Calculated properties

Q: What does HSE06 with spin–orbit coupling give for Bi4MgO8 (space group P-1, #2)?
A: The ni(900 K) is 8.5e+15 cm⁻³.

Task: estimate the DFT-r2SCAN result for Mg2CdS3 (space group Fdd2, #43) (for T = 300 K).
Answer: median mean free path of heat-carrying phonons 200 nm, median group velocity of heat-carrying phonons 2.5 km/s and median lifetime of heat-carrying phonons 77 ps

Q: What does DFT-r2SCAN give for LaMnOTe2 (space group C2/m, #12) (for T = 300 K)?
A: The median phonon group velocity (heat-carrying modes, minimum-κ direction) is 1.1 km/s and the median lifetime of heat-carrying phonons along the direction of lowest thermal conductivity is 10 ps.

Q: What does r2SCAN with spin–orbit coupling give for holes in SrGeF6 (space group R-3) (remark: The holes are so heavy that they may hop rather than move in bands, which the calculation assumes)?
A: The maximum PF/τ at 300 K is 9.8 ×10¹⁰ W/(m K² s), the maximum PF/τ at 600 K is 8.4 ×10¹⁰ W/(m K² s) and the maximum PF/τ at 900 K is 7.3 ×10¹⁰ W/(m K² s).